Calculations on one Ca atom on free-standing graphene with a divacancy whose 4 rim atoms each carry one H (at its deepest site) with r2SCAN+rVV10 yield a normal distance to the central plane of the 2D layer of 1.34 angstrom, a Ca Bader charge of 1.49 e, a Hirshfeld spin population of Ca, N↑ − N↓ of 0.00 Bohr magnetons, a total magnetization of 0 Bohr magnetons and a shortest calcium–carbon distance of 2.53 angstrom.

With r2SCAN+rVV10, we obtain for one Al atom on suspended single-layer 1T-PtSe2 with a closest-spaced pair of V_Se, one per face (saddle-point geometry for through-sheet diffusion) a normal distance to the central plane of the 2D layer of 0.00 angstrom, an Al Bader charge of 1.95 e, a Hirshfeld spin population of Al, N↑ − N↓ of 0.01 Bohr magnetons, a total magnetization of 1 Bohr magnetons, a shortest aluminum–platinum distance of 2.27 angstrom and an E_def of the sheet of 1.47 eV.

With r2SCAN+rVV10, we obtain for one Rh atom on suspended single-layer 1T-TiS2 with a closest-spaced pair of V_S, one per face (relaxed adsorption geometry) (remark: this method missed its lab check) a normal distance to the central plane of the 2D layer of 1.17 angstrom.

Calculations on single Fe atom on unsupported single-vacancy (SV) graphene, one C removed and the 3 vacancy-edge atoms exchanged for N (relaxed adsorption geometry) with r2SCAN+rVV10 (remark: this method missed its lab check) yield a normal distance to the central plane of the 2D layer of 1.18 angstrom.

Calculations on one In atom on free-standing graphene with a divacancy whose 4 rim atoms are each terminated by one H (saddle-point geometry for through-sheet diffusion) with r2SCAN+rVV10 yield a normal distance to the central plane of the 2D layer of 0.02 angstrom, an In Bader charge of 1.31 e, a Hirshfeld spin population of In, N↑ − N↓ of 0.00 Bohr magnetons, a total magnetization of 0 Bohr magnetons, a shortest indium–carbon distance of 2.13 angstrom and an E_def of the sheet of 5.43 eV.

Calculations on one Pd atom on free-standing monolayer 1H-NbS2 with two S vacancies, one in each face and as close as they can be (where it lands) with rev-vdW-DF2 (remark: the same calculation in r2SCAN+rVV10 missed its lab check) yield a normal distance to the central plane of the 2D layer of 1.34 angstrom.

With r2SCAN+rVV10, we obtain for one Mn atom on free-standing monolayer 1H-MoSe2 with a vacancy of one Mo and all its six Se neighbours (where it lands) (remark: this method missed its lab check) a normal distance to the central plane of the 2D layer of 0.16 angstrom.

With r2SCAN+rVV10, we obtain for single Ag atom on suspended pristine single-layer h-BN, 6% biaxial tension applied (saddle-point geometry for through-sheet diffusion) a normal distance to the central plane of the 2D layer of 0.06 angstrom, an Ag Bader charge of 0.35 e, a Hirshfeld spin population of Ag, N↑ − N↓ of 0.25 Bohr magnetons, a total magnetization of 1 Bohr magnetons, a shortest silver–boron distance of 2.00 angstrom and a shortest silver–nitrogen distance of 2.04 angstrom.